Compound & System & Theory & Remark & Bader effective charge of copper in the ground state [e] & Bader charge on core-ionised Cu, counting the hole's positive charge [e] & CLS_max − CLS_min for Cu 2p3/2 over like atoms (initial state) [eV] \\
\hline
bare Cu(111) & surface Cu atom (bonded to 9 Cu, and to Br of the adsorbate; level with the adsorbate-free surface's top heavy atom; one of 4 alike) beside reacted BBr3 (split into BBr2 (on Cu) and Br (on Cu)), coverage 1.14 per nm² & r2SCAN on r2SCAN+rVV10 geometries & other products may be lower & 0.11 & 0.61 & 0.09 \\